PET-OMAD-S (machine-learned potential) run on Ta2N2PI (Pc) finished: volume = 19.2 Å³ per atom